DFT results

Formula; Case; Method; Remark; Result
amorphous In-Ga-Zn oxide (In:Ga:Zn = 1:3:6); "O atom (of a hydroxyl; neighbours Ga at 1.89 Å (which has 4 O), Zn at 2.00 Å (4 O); H at 0.969 Å; 0.97 Å from the defect) at interstitial H (charge +1; as a hydroxyl; nearest metals Ga at 2.4 Å, Zn at 2.4 Å, Ga at 2.6 Å, In at 2.9 Å and Ga at 3.1 Å), 1 eV broadening, energy scale calibrated to ZnO's measured peak"; r2SCAN with half a core hole; "such values missed their lab check; a learned potential made the glass"; "X-ray absorption onset E_onset at the O K edge (0.25 Mb criterion) 534.30 eV; intensity-weighted mean energy of the O K-edge absorption (528–548 eV) 540.27 eV; 1st peak energy in O K-XANES (of 2 peaks) 537.7 eV; energy of the 2nd of 2 maxima in the oxygen K-edge X-ray absorption spectrum 539.7 eV"
amorphous phase of In-Ga-Zn-O with 1:2:1 cation stoichiometry; O atom (neighbours Ga at 1.91 Å (which has 4 O), Zn at 1.97 Å (5 O), Zn at 2.05 Å (4 O), Zn at 2.10 Å (4 O)), melt-quench model no. 2, without defects, 1 eV smearing, energy calibration from the experimental ZnO peak position; r2SCAN with a full core hole; "such values missed their lab check; a learned potential made the glass"; "X-ray absorption onset E_onset at the O K edge (0.25 Mb criterion) 532.57 eV; intensity-weighted mean energy of the O K-edge absorption (528–548 eV) 538.58 eV; 1st peak energy in O K-XANES (of 3 peaks) 534.8 eV; energy of the 2nd of 3 maxima in the oxygen K-edge X-ray absorption spectrum 537.8 eV; hν at O K-edge XAS peak 3 of 3 545.0 eV"